Computed values

## bare cubic TaN(100), distorted versus amorphous SiO2 with 4.1 OH per nm², initial uptake of (2,4-dimethylpentadienyl)(ethylcyclopentadienyl)ruthenium with no inhibitor, precursor at 10 Pa
transition-state theory on rev-vdW-DF2//r²SCAN+rVV10 (no better than guessing on published processes) results
remark: this method missed its lab check on sticking probabilities; first steps on ideal surfaces, not a film's selectivity; one patch of a glass that a learned potential made; the slab has a lower form; this approach missed its lab check on selectivity; uptake on SiO2 is rough; uptake on TaN(100) may be too high
log10 of the uptake rate ratio, TaN(100) versus SiO2, 250 °C: 8.1
log10 of the uptake rate ratio, TaN(100) versus SiO2, 350 °C: 6.6